Simulation summary

We ran r²SCAN-D4/SMD//B3LYP-D4 on the aqueous cleavage of the Ge-Si bond of GeH-Si at a corner of a ten-atom cage cut from silicon and capped with H, as on a (111) face, with Si elsewhere (a cluster model of SiGe) by HF (3 further explicit waters, etchant at 1 mol/L, direct path with no adduct) (remark: this method missed its lab check; the change with temperature is unreliable; ωB97M-V's barriers for Ge and SiGe are far above those from measured etch rates) and found that its log10 of the Eyring rate per bond in s⁻¹ (80 °C, 1 mol/L of etchant) is -15.8.
When neutral aqueous hydrolysis of Si(NH₂)₃–CH₂SiH₃ (a cluster mimicking SiCN) at the Si–C bond (3 further explicit waters, in pure water, associative path) is calculated with PBE0-D3(BJ)/SMD//B3LYP-D4 (remark: this method missed its lab check; the change with temperature is unreliable; probably overstates the barrier, as another protonated group would leave first), the log10 of the Eyring rate per bond in s⁻¹ (80 °C, in pure water) is -6.8 and the log10 of the Eyring rate per bond in s⁻¹ (160 °C, in pure water) is -3.4.
When attack by H₂O₂, with retention of its O–O bond, that ruptures the Al–O bond of an AlF₂(H₂O)-OAl(OH)₂(H₂O) cluster representing Al₂O₃ in aqueous medium (3 further explicit waters, etchant at 1 mol/L, a path on which the metal first binds the new group) is calculated with LC-ωPBE-D3(BJ)/SMD//B3LYP-D4 (remark: this method missed its lab check; the change with temperature is unreliable; the metal has fewer neighbors than in many solids, so may react far more easily than its film; the metal may hold too few waters; ωB97M-V's barriers on metals are below measured ones; forms with a further bridge, which can be much lower, were left out), the log10 of the Eyring rate per bond in s⁻¹ (80 °C, 1 mol/L of etchant) is 4.6.
When the wet-etch step in which aqueous OH⁻ breaks the Si-Ge bond of the SiGe cluster model SiH(GeH₃)(SiH₃)-GeH₃ (3 further explicit waters, etchant at 1 mol/L, direct path with no adduct) is calculated with r²SCAN-D4/SMD//B3LYP-D4 (remark: this method missed its lab check; the change with temperature is unreliable; ωB97M-V's barriers for Ge and SiGe are far above those from measured etch rates), the log10 of the Eyring rate per bond in s⁻¹ (80 °C, 1 mol/L of etchant) is 1.5.
When the Si–F bond-breaking reaction in water between H₃PO₄ and the Si(SiH₃)₃–F cluster model of halogen-etched Si (3 further explicit waters, etchant at 1 mol/L, associative path) is calculated with r²SCAN-D4/SMD//B3LYP-D4 (remark: this method missed its lab check; the change with temperature is unreliable), the log10 of the Eyring rate per bond in s⁻¹ (80 °C, 1 mol/L of etchant) is 1.7 and the log10 of the Eyring rate per bond in s⁻¹ (160 °C, 1 mol/L of etchant) is 1.8.
When the cleavage of the SiHF-Si backbond by HF₂⁻ in water on an edge of the H-capped Si10 cage model of Si(100) (3 further explicit waters, etchant at 1 mol/L, associative path) is calculated with PBE0-D3(BJ)/SMD//B3LYP-D4 (remark: this method missed its lab check; the change with temperature is unreliable; B3LYP-D4 and ωB97M-V disagree, so the saddle may be misplaced), the log10 of the Eyring rate per bond in s⁻¹ (80 °C, 1 mol/L of etchant) is -0.3.
When the wet-etch step in which aqueous OH⁻ breaks the Ge-O bond of the GeO₂ cluster model GeCl(OH)₂-OGeH₃ (3 further explicit waters, etchant at 1 mol/L, associative path) is calculated with ωB97M-V/C-PCM//B3LYP-D4 (remark: this method missed its lab check; the change with temperature is unreliable), the log10 of the Eyring rate per bond in s⁻¹ (80 °C, 1 mol/L of etchant) is 3.3.
When Si-N bond breaking by 2 HF (aqueous, Si3N4 cluster model Si(NH₂)₃-NH₂) (3 further explicit waters, etchant at 1 mol/L, its parts already together, associative path) is calculated with DLPNO-CCSD(T)/CBS//B3LYP-D4 plus ωB97M-V/SMD solvation (remark: this method missed its lab check; the change with temperature is unreliable; ωB97M-V's Si-N barriers are far below those from measured etch rates), the log10 of the Eyring rate per bond in s⁻¹ (80 °C, 1 mol/L of preassociated etchant) is 6.5.
We ran ωB97M-V/C-PCM//B3LYP-D4 on the aqueous cleavage of the Si-O bond of Si(OH)2F-OSiH3 (a cluster model of SiO2) by water (helped by NH3) (3 further explicit waters, etchant at 1 mol/L, associative path) (remark: this method missed its lab check; the change with temperature is unreliable) and found that its log10 of the Eyring rate per bond in s⁻¹ (80 °C, 1 mol/L of etchant) is 3.5.
When aqueous-phase Si-N cleavage by HF + HCl in Si(NH₂)₂(OH)-NHSiH₃ (SiN cluster model) (3 further explicit waters, etchant at 1 mol/L, its parts already together, associative path) is calculated with ωB97M-V/C-PCM//B3LYP-D4 (remark: this method missed its lab check; the change with temperature is unreliable; probably overstates the barrier, as another protonated group would leave first; ωB97M-V's Si-N barriers are far below those from measured etch rates), the log10 of the Eyring rate per bond in s⁻¹ (80 °C, 1 mol/L of preassociated etchant) is 6.2.
We ran PBE0-D3(BJ)/SMD//B3LYP-D4 on the aqueous cleavage of the Si-O bond of SiF3-OSi(CH3)3 (a cluster model of a silylated oxide or low-k film) by OH⁻ (3 further explicit waters, etchant at 1 mol/L, associative path) (remark: this method missed its lab check; the change with temperature is unreliable) and found that its log10 of the Eyring rate per bond in s⁻¹ (80 °C, 1 mol/L of etchant) is 1.6.
We ran r²SCAN-D4/SMD//B3LYP-D4 on H₃O⁺-assisted Si–O bond scission by aqueous HF in the SiF₃–OB(OH)₂ cluster model of borosilicate glass (3 further explicit waters, etchant at 1 mol/L, its parts already together, associative path) (remark: this method missed its lab check; the change with temperature is unreliable) and found that its log10 of the Eyring rate per bond in s⁻¹ (80 °C, 1 mol/L of preassociated etchant) is 5.0.
When the B(OH)₂-OSi(OH)₃ + H₃O⁺ acid hydrolysis reaction in water (B-O cleavage, borosilicate glass cluster model) (1 further explicit water, etchant at 1 mol/L, associative path) is calculated with ωB97M-V/C-PCM//B3LYP-D4 (remark: this method missed its lab check; the change with temperature is unreliable; with so few waters the separated reactants lie too high, so the etchant seems too reactive), the log10 of the Eyring rate per bond in s⁻¹ (80 °C, 1 mol/L of etchant) is 1.3 and the log10 of the Eyring rate per bond in s⁻¹ (160 °C, 1 mol/L of etchant) is 1.9.
We ran DLPNO-CCSD(T)/CBS//B3LYP-D4 plus ωB97M-V/SMD solvation on aqueous-phase scission of the silicon–tin bond in SiH₃-SnH₃ (a molecular model for SiGeSn) by the F⁻ ion (3 further explicit waters, etchant at 1 mol/L, associative path) (remark: this method missed its lab check; the change with temperature is unreliable) and found that its log10 of the Eyring rate per bond in s⁻¹ (80 °C, 1 mol/L of etchant) is 1.3.
When neutral aqueous hydrolysis of GeH₂(OH)–SiH₃ (a cluster mimicking SiGe) at the Ge–Si bond (3 further explicit waters, in pure water, direct path with no adduct) is calculated with ωB97M-V/C-PCM//B3LYP-D4 (remark: this method missed its lab check; the change with temperature is unreliable; ωB97M-V's barriers for Ge and SiGe are far above those from measured etch rates), the log10 of the Eyring rate per bond in s⁻¹ (80 °C, in pure water) is -14.6 and the log10 of the Eyring rate per bond in s⁻¹ (160 °C, in pure water) is -10.9.
When Si–Br bond cleavage in SiH₃-Br by HF in aqueous solution (3 further explicit waters, etchant at 1 mol/L, associative path) is calculated with DLPNO-CCSD(T)/CBS//B3LYP-D4 plus ωB97M-V/SMD solvation (remark: this method missed its lab check; the change with temperature is unreliable), the log10 of the Eyring rate per bond in s⁻¹ (80 °C, 1 mol/L of etchant) is 6.9.